Li$_3$O$_2$ in P6$_3$/mmc, hexagonal by DFT (r2SCAN) -> E$_f$ -1.65 eV atom⁻¹
PbCuScS3 in Cmcm by DFT (r2SCAN) -> E$_f$ -1.22 eV atom⁻¹
ZnGeN$_2$ in Pmc2$_1$, orthorhombic, temperature: 300, grain: 20, mass of: Ge, mass: 118.7 by Boltzmann equation in r²SCAN, with Ge's mass set to 118.7 -> orientation-averaged phonon thermal conductivity at room temperature from the Boltzmann transport equation using r²SCAN and a modified mass for one element 74.90 W m⁻¹ K⁻¹, lattice thermal conductivity along the most conductive direction at room temperature (BTE, r2SCAN, atomic mass of one element changed) 86.90 W m⁻¹ K⁻¹, smallest principal component of the lattice thermal conductivity tensor at room temperature from the Boltzmann transport equation with r²SCAN and a modified mass for one element 59.86 W m⁻¹ K⁻¹, κ$_L$,max/κ$_L$,min at room temperature (r²SCAN, BTE, mass of one element modified) 1.45, mean phonon thermal conductivity of the isotopically pure crystal at room temperature from the Boltzmann transport equation in r2SCAN, with the mass of one element altered 92.63 W m⁻¹ K⁻¹, r²SCAN BTE mode-averaged phonon linewidth normalized by frequency at room temperature with mass substitution on one element 0.40 %
2H delafossite YCuO$_2$, temperature: 300 by hybrid DFT (HSE06) -> HSE06 BTE lattice thermal conductivity κ$_L$ in the best-conducting direction at room temperature 37.62 W m⁻¹ K⁻¹, average isotopically pure lattice thermal conductivity at room temperature (BTE, HSE06) 28.59 W m⁻¹ K⁻¹, τ$_{4ph}$⁻¹/τ$_{tot}$⁻¹ for heat-carrying phonons at room temperature (HSE06, Boltzmann equation) 8.1 %, phonon mean-free-path at a normalised accumulated thermal conductivity of 0.5 at room temperature (Peierls–Boltzmann equation, HSE06) 237.6 nm, lattice thermal conductivity along the a axis at room temperature from the Boltzmann transport equation with HSE06 23.32 W m⁻¹ K⁻¹, bb component of the lattice thermal conductivity tensor at room temperature (BTE with HSE06 force constants) 23.32 W m⁻¹ K⁻¹